Simulation summary

LAK on r²SCAN geometries gives an O atom (bonded to 1 Ga and 3 Zn; 2.77 Å from the defect) at an O vacancy (charge 0; the missing O was bonded to 5 Zn; nearest metals Zn at 1.9 Å, Zn at 2.0 Å, Zn at 2.1 Å, Zn at 2.4 Å and Zn at 2.6 Å) in amorphous gallium-zinc oxide (1:5 Ga:Zn) (remark: such values missed their lab check; a learned potential made the glass) a ¹⁷O NMR quadrupolar coupling parameter C_Q of -3.29 MHz.
r²SCAN molecular dynamics predicts that the recoil ejection of O from the surface of bare wurtzite ZnO(10-10) (kick along the outward normal to the O atom, which has 4 O-Zn bonds to the surface and lies 0.99 Å below the highest atom, 1.34 nm² cell at 0 K) (remark: not checked against measurements) has a minimum recoil kinetic energy needed to escape the surface of 7.81 eV and an Eth(recoil)/E_removal(frozen atoms) of 1.13.